Simulation summary

Compound, Symmetry, Functional, Incompressibility [GPa]
cubic GeAs, "Fm3̄m, #225", GGA-PBEsol, 86
AlHf4Se4S4, F-43m, r²SCAN+rVV10, 68
hexagonal SrCdOS, "P6₃mc, #186", r²SCAN, 64
orthorhombic Ta₉W, "Cmmm, #65", r²SCAN, 210